Simulation summary

Within r²SCAN, P at a vacancy trap site in Ta [Im$\bar{3}$m, No. 229] (equilibrated vacancies, P_PH$_3$ = P_H$_2$ = 1 bar, provided no compound phase forms) (remark: not checked against measurements; beyond the dilute limit, so only a formal value) is found to have a log₁₀ solubility of P (P/host atomic ratio) at 100 °C of 10.6, a log₁₀ solubility of P (P/host atomic ratio) at 400 °C of 6.7 and a log₁₀ solubility of P (P/host atomic ratio) at 800 °C of 5.0.
an orthorhombic (Pca2_1) Hf$_{0.5}$Zr$_{0.5}$O$_2$(001) ferroelectric capacitor with O-terminated RuO$_2$(100) electrodes at zero bias (8 cation planes thick, ordered alloy, rutile RuO2 strained to fit the film, abrupt single-domain model, polarization counted from cubic fluorite, with 1/2 O removed and 1/2 F added for each outermost cation at its top interface, at the top electrode) was studied in spin-polarized r2SCAN+rVV10 on geometries relaxed without spin (remark: the same calculation in r2SCAN+rVV10 missed its lab check; an electrode reconstructed; sensitive to spin; includes any change in the interface's bonding), where its change in electron Schottky barrier height on polarization reversal (P away from minus toward the electrode) equals 0.98 eV.